DFT results

DFT-HSE06 predicts that Pb3Y2MoO9 (P-3m1) has a cell volume per atom of 15.0 Å³ per atom.
Experimentally, MgSiO3 (enstatite, Pbca) has a band gap of 8.8 eV (300 K, normal-incidence specular reflectance). LAK predicts that MgSiO3 post-perovskite has a calculated E_g^dir of 6.193 eV.
r2SCAN-L gives cubic W2Nb (No. 227) a cell volume per atom of 17.6 Å³ per atom.
r2SCAN+D3(BJ) gives monoclinic Si2H4O2SSe (No. 7) a calculated E_g^dir of 3.558 eV.
DFT-r2SCAN predicts that cubic Mn4NbZr (No. 216) (↑↑↓↓) has a total magnetic moment per atom of 0.00 Bohr magnetons per atom.
rVV10 predicts that monoclinic C7H12Cl6N6O6 (No. 5) has a lowest ω_opt(Γ) (< 0 if imaginary) of 46.00 cm^-1.
BEEF-vdW predicts that tetragonal PI5 (No. 129) (at 2 GPa) (remark: doubtful) has a mean density of states in a window of roughly ±0.4 eV centred on E_F of 0.731 states/eV per atom.
DFT-HSE06 gives monoclinic InMg (No. 12) a calculated bandgap energy of 0.00 eV.